| formula | symmetry | system | method | theoretical band gap [eV] | experiment |
|---|---|---|---|---|---|
| ordered Ga0.625Al0.375N | Cm, monoclinic | under biaxial strain of +1.2% in the (001) plane | GGA-PBE | 2.39 | - |
| LuNbS6 | - | nanosheet, +3% in-plane uniaxial strain perpendicular to the shortest lattice vector | GGA-PBE | 0.00 | - |
| ordered AlTe0.5Se0.25S0.25 | P3m1, trigonal | under biaxial strain of -1.6% in the (0001) plane | DFT-LDA | 0.66 | - |
| vanadium pentoxide | P-1, triclinic | under biaxial strain of +3% in the (100) plane, other dimensions fixed | PBE+D3(BJ) | 1.60 | V2O5 (Pmmn): band gap 2.17 eV (n-type, bulk oxide) |
| Li3TaSe2Te2 | Cmm2, orthorhombic | - | GGA-PBEsol | 1.97 | - |
| titanium disulfide | - | nanosheet, lattice parameters set to TiSe2 values | HSE03 | 0.85 | - |
| SiCO4 | P2, monoclinic | under biaxial strain of -1.2% in the (010) plane | RPBE | 6.82 | - |
| ordered Ge0.75Si0.25 | R3m, rhombohedral | - | GW (G0W0 from PBE) | 0.91 | - |